{"compound": "Hg2GeSe4", "space_group": "I-4", "method": "r²SCAN+rVV10", "bulk over shear modulus": 2.13, "longitudinal sound speed [km/s]": 2.97, "transverse sound speed [km/s]": 1.60, "mean sound speed [km/s]": 1.78, "Debye temperature [K]": 178, "minimum lattice thermal conductivity [W/(m K)]": 0.39}